r2SCAN+rVV10 gives Nb replacing Bi (Nb_Bi) in rhombohedral bismuth(III) telluride a niobium Bader net charge at a total defect charge of +2 of 1.46 e, a niobium Bader net charge at a total defect charge of +1 of 1.38 e, a niobium Bader net charge at a total defect charge of 0 of 1.25 e and a niobium Bader net charge at a total defect charge of -1 of 1.08 e.